{"formula": "Fe2HfSb", "sg": "P63/mmc", "xc": "DFT-r2SCAN", "antimony 5p occupation number per atom": 3.7, "band center ε_5p − E_F of occupied Sb states [eV]": -4.28}